trigonal Sn3HfSe8 [#164] / DFT-LDA / formation energy per atom: -0.55 eV atom⁻¹
tetragonal ordered Zr0.5Ti0.5VSi [#99] / HSE06 hybrid DFT / formation energy per atom: -0.82 eV atom⁻¹
orthorhombic RuMnSrAs2 [#22] / DFT-LDA (remark: not the ground state; doubtful: it includes the strain energy of another functional's geometry) / formation energy per atom: -0.57 eV atom⁻¹
rhombohedral SnBaK2I6 [#146] / AM05 / formation energy per atom: -1.34 eV atom⁻¹
rhombohedral Mg2SrAs2O8 [#148] / SevenNet-l3i5 (machine-learned potential) / formation energy per atom: -2.09 eV atom⁻¹
orthorhombic Sc2Se2Te [#71] / PET-OMAD-S+D3(BJ) (machine-learned potential) / formation energy per atom: -1.52 eV atom⁻¹
Cd6HfO8 [Fm-3m] / MACE-MPA-0 (machine-learned potential) / formation energy per atom: -1.62 eV atom⁻¹
Ni2In-type GaPtMn / MS0 / formation energy per atom: -0.64 eV atom⁻¹